First-principles data

Within RPBE, O at the Σ5 (310)[001] symmetric tilt grain boundary in bcc W (one solute atom per 0.79 nm²) (remark: the same calculation in r2SCAN missed its lab check) is found to have a solute trapping energy at the most stable trap site relative to an interstitial site in bulk W, negative if trapped of -2.52 eV.